Computed values

Formula  Space group  System  Theory  Result  measured
Al4C2SeS  I-4, tetragonal  evaluated at temperature T = 300 K  r2SCAN  force from third-order IFCs as % of that from second-order IFCs at classical thermal displacements 14; four-phonon share of heat-carrying phonon scattering in per cent 4; 100 × κC/(κP + κC) 0.00  -
orthorhombic GeS  Pnma  at 600 K  r²SCAN+rVV10  median mean free path (MFP) of heat-conducting phonons 11 nm; κ-weighted median phonon speed 2.0 km/s; thermal-conductivity-weighted median phonon lifetime 4.9 ps  -
anorthite (CAS2)  P-1, triclinic  -  r2SCAN  energy above hull (E_hull) 4 meV/atom; atomization energy per atom 6.42 eV atom⁻¹; density ρ 2.77 g/cm³  density = 2.76 g/cm³ (anorthite, 298 K, X-ray)
Cu3V2O8  P21/c  at 300 K  r2SCAN  phonon thermal conductivity (κph) 5.8 W/mK; lattice contribution to thermal conductivity in the isotopically pure limit 5.8 W/mK; lattice thermal conductivity κL for 100 nm grains 3.7 W/mK; lattice thermal diffusivity αL 2.1 mm²/s; constant-volume volumetric heat capacity ρc_v 2.70 MJ/(m³ K); Cv-weighted anharmonic phonon linewidth as % of frequency 2.0  -